Computed values

When gaseous Ge(OH)⁻ (triplet, anion of: hydroxogermanium) is calculated with ωB97X-D3(BJ), the Hirshfeld charge on Ge is -0.65 e, the OH group charge (Hirshfeld) is -0.35 e, the Hirshfeld atomic spin population of germanium is 1.85 and the OH ligand Hirshfeld spin population is 0.14.